First-principles data

ThGa (Pnma) by DFT-r2SCAN -> spectral width of the indefinite-permittivity range 0.00 eV, mean interband ε″ (800–2500 nm) 35
CaLaRh2In4 (Amm2) by DFT-r2SCAN -> imaginary dielectric function ε2 (interband only) at 0.5 eV 48, imaginary dielectric function ε2 (interband only) at 0.75 eV 41, imaginary dielectric function ε2 (interband only) at 1 eV 29, imaginary dielectric function ε2 (interband only) at 1.25 eV 26, imaginary dielectric function ε2 (interband only) at 1.5 eV 17, imaginary dielectric function ε2 (interband only) at 2 eV 16